Crystal  Symmetry  Method  Bulk modulus [GPa]
SnNdLi$_{2}$  Fm$\bar{3}$m, no. 225  DFT-r2SCAN  49